- amorphous InGaZnO4 (cooled at 3 K/ps), O atom (bonded to 3 In and 1 Ga; 2.94 Å from the defect) at an O vacancy (charge +2; the missing O was bonded to 1 In, 1 Ga and 2 Zn; nearest metals Zn at 2.1 Å, Zn at 2.3 Å, In at 2.5 Å, Zn at 3.0 Å and Ga at 3.1 Å): HSE06 on r2SCAN geometries (remark: such values missed their lab check; a learned potential made the glass; includes a lasting rearrangement of the glass) nuclear quadrupole coupling constant C_Q of ¹⁷O 3.48 MHz